Calculations on strontium copper oxide (SrCuO$_2$) (Cmcm) with Boltzmann equation in r²SCAN+U (remark: without scattering by spins) yield a lattice thermal conductivity anisotropy κ$_{max}$/κ$_{min}$ at 300 K (r2SCAN+U, BTE) of 2.15, a κ$_{lat}$ along the lowest-conductivity axis (T = 300 K, BTE, r²SCAN+U) of 5.24 W m⁻¹ K⁻¹ and an average lattice thermal conductivity at 300 K (r2SCAN+U) of 7.62 W m⁻¹ K⁻¹. Calculations on zirconium vanadium oxide (ZrVO$_4$) (P2/c) with Boltzmann equation in r²SCAN+U (remark: without scattering by spins) yield a lattice thermal conductivity anisotropy κ$_{max}$/κ$_{min}$ at 300 K (r2SCAN+U, BTE) of 1.74, a κ$_{lat}$ along the lowest-conductivity axis (T = 300 K, BTE, r²SCAN+U) of 6.12 W m⁻¹ K⁻¹ and an average lattice thermal conductivity at 300 K (r2SCAN+U) of 8.71 W m⁻¹ K⁻¹.